Formula & Symmetry & System & Theory & Result \\
\hline
NiRh$_3$Ge & Cmcm & - & r2SCAN & ρλ product along the least favorable axis 39.8 ×10⁻¹⁶ Ω m² \\
Mg$_2$Rh$_3$Sb$_2$ & R3m & - & r2SCAN & R at λ = 450 nm 36 %; R at λ = 550 nm 44 %; R at λ = 633 nm 54 %; R at λ = 650 nm 57 % \\
Mn(BH$_4$)$_2$ & I4$_1$/acd & - & r2SCAN & m$_h$* (ab plane) 8.0 m_0; m$_h$* along c 6.4 m_0 \\
Rh$_4$Sn$_3$Bi & Pm & - & r2SCAN & width of the energy range where the principal components of Re ε differ in sign 0.00 eV; average imaginary part of the interband relative permittivity (800–2500 nm) 25 \\
CaHfSi2O7 & C2 & - & HSE06 & theoretical minimum direct band gap 6.95 eV; bandgap calculated with spin–orbit coupling (SOC) 6.95 eV; theoretical minimum vertical band gap in the presence of SOC 6.95 eV \\
Ca$_2$YMgSe$_4$ & P2/m & - & r2SCAN & incompressibility 62 GPa \\
Rb$_2$Pu$_2$TiSe$_6$ & C2/m & - & r2SCAN+rVV10 & d$_{NN}$(Ti–Se) 2.61 Å; d$_{NN}$(Pu–Se) 2.89 Å; d$_{NN}$(Rb–Se) 3.39 Å \\
Rb$_2$Y$_2$NpS$_6$ & C2/m & - & HSE06 & theoretical minimum direct band gap 3.04 eV \\
RhIr$_3$ & Pm-3m & - & r2SCAN & R at λ = 450 nm 77 %; R at λ = 550 nm 76 %; R at λ = 633 nm 76 %; R at λ = 650 nm 76 % \\
CsOH & Pnma & - & GW (G0W0 from r2SCAN) & theoretical band gap 6.66 eV \\
TlZnRuF6 & Imma & 99Ru Mössbauer spectrum & r2SCAN & Ru Mössbauer isomer shift with respect to ruthenium metal -0.76 mm/s; quadrupole coupling eQV_zz at the Ru site -1.72 mm/s; ruthenium electric field gradient (V$_{zz}$) -22.2 ×10²¹ V/m²; asymmetry parameter η of the Ru EFG tensor 0.27 \\
LaZrAs$_2$ & R-3m & - & r2SCAN & Zr quadrupolar coupling constant C$_Q$ (absolute value) 7.92 MHz; frequency of the uppermost Zr NQR line 2.38 MHz; arsenic electric field gradient (V$_{zz}$) -0.71 ×10²¹ V/m²; asymmetry parameter η of the As EFG tensor 0.00; As quadrupolar coupling constant C$_Q$ (absolute value) 5.34 MHz; frequency of the uppermost As NQR line 2.67 MHz \\
ordered Ta$_{0.5}$Nb$_{0.5}$Se$_2$ & P-6m2 & - & HSE06 & theoretical minimum direct band gap 0.51 eV \\
ordered HfPdCuIn$_{0.5}$Ga$_{0.5}$ & P-4m2 & - & r2SCAN & density of states at the Fermi energy including spin-orbit interaction 0.35 per eV per atom \\
C26H22N4O6 & P-1 & - & r2SCAN+rVV10 & number of electrons in occupied 2p states per N atom 3.4; centroid of the occupied N 2p PDOS (E$_{VBM}$ = 0) -4.88 eV \\
Nb2V4W3 & P-3m1 & - & r2SCAN & ΔH$_f$ -0.02 eV/atom \\
BiCu$_5$S$_4$ & Pmmn & - & r2SCAN shifted to the HSE06 gap & theoretical E$_{onset}$ − E$_g$ 0.17 eV; photon energy hν at the 10 per micron onset of direct absorption 1.00 eV; direct-transition absorption coefficient α(589 nm) 32 per μm; photovoltaic efficiency limit of a 0.5 μm film from direct optical transitions 15.6 % \\
Sm$_3$TaO$_7$ & Cmcm & - & r2SCAN shifted to the HSE06 gap & real part of the refractive index for E ∥ a at 589 nm 2.08; b-axis refractive index at 589 nm 2.07; n (E ∥ c, λ = 589 nm) 2.03 \\
Fe5Ni2Pt & I4/mmm & - & r2SCAN & Ni spin moment magnitude (with SOC) 0.80 μ_B; Pt spin moment magnitude (with SOC) 0.45 μ_B; net spin magnetic moment including spin–orbit interaction 16.39 μB per formula unit \\
AcAl2AmO6 & P42/ncm & - & r2SCAN & energy separation between the spin-up and spin-down valence band maxima 1.72 eV; E$_{CBM}$(opposite spin) − E$_{CBM}$ 2.79 eV \\
Lu$_2$FeB$_6$ & Pbam & - & r2SCAN & ε$_2$^inter(0.5 eV) 17; ε$_2$^inter(0.75 eV) 17; ε$_2$^inter(1 eV) 18; ε$_2$^inter(1.25 eV) 17; ε$_2$^inter(1.5 eV) 19; ε$_2$^inter(2 eV) 19 \\
Pb$_2$ReO$_5$ & P2/c & - & r2SCAN & effective hole mass along a direction 2° from the a axis 0.98 m_0; m$_h$* (2° from c*) 2.5 m_0; m$_h$* along b 8.1 m_0 \\
La$_2$RhGa$_7$ & P-4m2 & - & r2SCAN & density of electronic states at ε$_F$ 0.35 per eV per atom \\
LaCuGa & Pnma & - & r2SCAN & number of electrons in occupied 4s states per Ga atom 1.2; Ga 4s-band center vs. E$_F$ (occupied states) -6.19 eV; number of electrons in occupied 4p states per Ga atom 2.3; Ga 4p-band center vs. E$_F$ (occupied states) -1.92 eV \\